Calculations on a (112̄0) slab of WNbTa₂C₄ [R3m] (slab thickness = 7.8 Å) with DFT-HSE06 yield a computed electronic band gap of 0.0 eV.
Calculations on a (112̄0) slab of Zr₂HfSiC₄ [P3m1] (slab thickness = 6.9 Å) with DFT-r2SCAN yield a computed electronic band gap of 0.7 eV.
With r2SCAN+SOC, we obtain for InNbTaC [P6̄m2] a computed electronic band gap of 0.0 eV.
Calculations on a (010) slab of Bi₂CaO₄ [Fdd2] (slab thickness = 6.0 Å) with DFT-PBEsol yield a computed electronic band gap of 2.5 eV.
Calculations on Ta₄C₅ [I4/m] with DFT (LDA) yield a computed electronic band gap of 0.0 eV.
With mTASK, we obtain for a (100) slab of potassium bisulfide (KHS) [Cmcm] (slab thickness = 9.3 Å) (remark: doubtful: the result may have an error that comes from the set-up or the analysis) a computed electronic band gap of 4.8 eV.
With DFT-r2SCAN, we obtain for a film, in (110) orientation, of InZnLaCa (about 8 Å thick, with europium in place of the outermost calcium) a computed electronic band gap of 0.0 eV.
Calculations on Na5HClF3 [Cm] with DFT-HSE06 yield a computed electronic band gap of 5.3 eV.
With HISS+SOC, we obtain for a (112̄0) slab of HgCd₄S₄Se [R3m] (slab thickness = 6.2 Å) a computed electronic band gap of 2.8 eV.
With DFT-r2SCAN, we obtain for bismuth selenide iodide (BiSeI) [Pnma] a computed electronic band gap of 1.9 eV. When BiSeI (Pnma) is measured, the optical gap is 1.32 eV (light polarised E perpendicular to c).
With r2SCAN+SOC, we obtain for VNiGa [P63/mmc] a computed electronic band gap of 0.0 eV.
With rMS-RPBEl, we obtain for a film, in (110) orientation, of GaFeMn₂ (about 8 Å thick, with tin in place of the outermost gallium) a computed electronic band gap of 0.0 eV.
Calculations on NiAl5 [P4/mmm] with DFT-HSE06 yield a computed electronic band gap of 0.0 eV.
With DFT-HSE06, we obtain for the (100) surface of MoSi2-type Au2Al [I4/mmm] (11.7 Å film) a computed electronic band gap of 0.0 eV. When bulk Au2Al (phase not stated) is measured, the band gap is 0 eV (metallic, no gap).
Calculations on PbLa₂O₅ [Pbam] with DFT-HSE06 yield a computed electronic band gap of 2.4 eV.
Calculations on a (100) slab of HgGeSe [Pmn2₁] (slab thickness = 7.8 Å) with HLE17 yield a computed electronic band gap of 0.9 eV.
Calculations on a (100) slab of NiCaSb₂ [P4/nmm] (slab thickness = 6.5 Å) with HISS yield a computed electronic band gap of 0.0 eV.
With mBEEF, we obtain for Mg3TiRh4 [R-3m] a computed electronic band gap of 0.0 eV.
With DFT-PBEsol, we obtain for HfTl₂Cl₄IBr [Cm] a computed electronic band gap of 2.8 eV.
Calculations on a (110) slab of Cd₂OSe [Cmc2₁] (slab thickness = 3.6 Å) with HSEsol yield a computed electronic band gap of 2.9 eV.
With DFT-HSE06, we obtain for the (11-20) surface of InGaAlAs3 [P3m1] (6.2 Å film) a computed electronic band gap of 1.0 eV.
With r2SCAN+rVV10, we obtain for Rh₃Ta [P6₃/mmc] a computed electronic band gap of 0.0 eV.
With HISS, we obtain for a (101̄0) slab of In₂Hf₆N [P3̄m1] (slab thickness = 10.8 Å) a computed electronic band gap of 0.0 eV.
Calculations on the (100) surface of Rh2In2Sn [P4/mbm] (7.1 Å film) with DFT-HSE06 yield a computed electronic band gap of 0.0 eV.